Computed values

According to ωB97M-V without VV10//ωB97X-D3(BJ), gaseous BH(NMe2)2 (name: bis(dimethylamino)borane) has a dipole moment of 1.06 D.

According to PBE0-D3(BJ), gaseous InBr3(NMe3) has a dipole moment of 6.13 D, a HOMO energy of -8.01 eV, a theoretical HOMO-LUMO gap of 6.21 eV, a zero-point energy of 330.6 kJ/mol, a standard entropy at 298 K of 482 J/(mol K) and a harmonic wavenumber of the strongest infrared band of 3035 cm-1.

According to ωB97M-V without VV10//ωB97X-D3(BJ), gaseous tBu (name: tert-butyl radical) has a dipole moment of 0.21 D.

According to PBE0-D3(BJ), gaseous CrBr4 has a dipole moment of 0.00 D, a HOMO energy of -8.38 eV, a theoretical HOMO-LUMO gap of 3.75 eV, a zero-point energy of 10.7 kJ/mol, a standard entropy at 298 K of 397 J/(mol K) and a harmonic wavenumber of the strongest infrared band of 383 cm-1.

At the ωB97X-D3(BJ) level, gaseous MoClF4 shows a dipole moment of 0.10 D.

At the PBE0-D3(BJ) level, gaseous [La(NEt2)3]2 shows a dipole moment of 0.84 D, a HOMO energy of -5.21 eV, a theoretical HOMO-LUMO gap of 4.77 eV, a zero-point energy of 2165.6 kJ/mol, a standard entropy at 298 K of 1148 J/(mol K) and a harmonic wavenumber of the strongest infrared band of 2926 cm-1.

According to ωB97M-V without VV10//ωB97X-D3(BJ), gaseous VH4 (name: vanadium tetrahydride) has a dipole moment of 0.00 D.

At the PBE0-D3(BJ) level, gaseous InMe2F shows a dipole moment of 3.74 D, a HOMO energy of -7.77 eV, a theoretical HOMO-LUMO gap of 6.73 eV, a zero-point energy of 190.4 kJ/mol, a standard entropy at 298 K of 365 J/(mol K) and a harmonic wavenumber of the strongest infrared band of 546 cm-1.

At the ωB97M-V without VV10//ωB97X-D3(BJ) level, gaseous ZnCl(NiPr2) (name: chloro(diisopropylamido)zinc) shows a dipole moment of 2.89 D.

At the ωB97M-V without VV10//ωB97X-D3(BJ) level, gaseous GaMe3(NH3) (name: amminetrimethylgallium) shows a dipole moment of 4.32 D.

According to scalar-relativistic r²SCAN, the isolated neutral I–Os diatomic system (positive sign corresponds to δ+ on Os, lowest electronic state obtained) has a dipole moment (0.4 Å apart) of 0.28 D, a dipole moment (0.45 Å apart) of 2.32 D, a dipole moment (0.5 Å apart) of 0.63 D, a dipole moment (0.6 Å apart) of -1.60 D, a dipole moment (0.7 Å apart) of -4.65 D and a dipole moment (0.8 Å apart) of -4.58 D.

According to PBE0-D3(BJ), gaseous [SrH2]2 has a dipole moment of 11.11 D, a HOMO energy of -4.82 eV, a theoretical HOMO-LUMO gap of 3.05 eV, a zero-point energy of 49.3 kJ/mol, a standard entropy at 298 K of 311 J/(mol K) and a harmonic wavenumber of the strongest infrared band of 1020 cm-1.

According to ωB97X-D3(BJ), gaseous RuH(SiHCl2)(tmm)(CO)2 (tmm: trimethylenemethane) (remark: a species has a lower, rearranged form) has a dipole moment of 3.88 D.

According to ωB97M-V without VV10//ωB97X-D3(BJ), gaseous RuH(PF3)4 (name: hydridotetrakis(trifluorophosphine)ruthenium) has a dipole moment of 0.46 D.

At the PBE0-D3(BJ) level, gaseous HfCl2(OH)2 shows a dipole moment of 3.87 D, a HOMO energy of -8.97 eV, a theoretical HOMO-LUMO gap of 8.23 eV, a zero-point energy of 70.1 kJ/mol, a standard entropy at 298 K of 401 J/(mol K) and a harmonic wavenumber of the strongest infrared band of 4028 cm-1.

At the scalar-relativistic r²SCAN level, the isolated neutral Ga–Pt diatomic system (positive sign corresponds to δ+ on Pt, lowest electronic state obtained) shows a dipole moment (1.4 Å apart) of -0.84 D, a dipole moment (1.5 Å apart) of -0.78 D, a dipole moment (1.6 Å apart) of -0.73 D, a dipole moment (1.8 Å apart) of -0.68 D and a dipole moment (2 Å apart) of -0.70 D.

According to scalar-relativistic r²SCAN, the isolated neutral K–Fe diatomic system (positive sign corresponds to δ+ on Fe, lowest electronic state obtained) has a dipole moment (0.2 Å apart) of 1.53 D, a dipole moment (0.25 Å apart) of 1.36 D, a dipole moment (0.3 Å apart) of -3.80 D, a dipole moment (0.35 Å apart) of -3.28 D, a dipole moment (0.4 Å apart) of -3.24 D and a dipole moment (0.45 Å apart) of -3.17 D.

According to PBE0-D3(BJ), gaseous W(OH)5 has a dipole moment of 1.61 D, a HOMO energy of -5.63 eV, a theoretical HOMO-LUMO gap of 4.06 eV, a zero-point energy of 183.2 kJ/mol, a standard entropy at 298 K of 398 J/(mol K) and a harmonic wavenumber of the strongest infrared band of 567 cm-1.

According to ωB97X-D3(BJ), gaseous SiH3NHSiH3 has a dipole moment of 0.92 D.

According to PBE0-D3(BJ), gaseous Ga(NMe2)(OH)2 has a dipole moment of 1.92 D, a HOMO energy of -6.44 eV, a theoretical HOMO-LUMO gap of 5.58 eV, a zero-point energy of 286.6 kJ/mol, a standard entropy at 298 K of 395 J/(mol K) and a harmonic wavenumber of the strongest infrared band of 2981 cm-1.

According to PBE0-D3(BJ), gaseous NbPhCl4 has a dipole moment of 2.65 D, a HOMO energy of -7.69 eV, a theoretical HOMO-LUMO gap of 3.93 eV, a zero-point energy of 250.9 kJ/mol, a standard entropy at 298 K of 484 J/(mol K) and a harmonic wavenumber of the strongest infrared band of 401 cm-1.

According to ωB97M-V without VV10//ωB97X-D3(BJ), gaseous PtCl2 (name: platinum dichloride) has a dipole moment of 0.00 D.

According to scalar-relativistic r²SCAN, an isolated pair of neutral C and Ca atoms (lowest electronic state found, positive if the Ca end is positive) has a dipole moment (0.35 Å apart) of 2.28 D, a dipole moment (0.4 Å apart) of 1.57 D, a dipole moment (0.45 Å apart) of 0.77 D, a dipole moment (0.5 Å apart) of 0.04 D, a dipole moment (0.6 Å apart) of -0.15 D and a dipole moment (0.7 Å apart) of 0.79 D.

According to ωB97M-V without VV10//ωB97X-D3(BJ), gaseous InMe(SMe) (name: (methanethiolato)(methyl)indium) has a dipole moment of 1.73 D.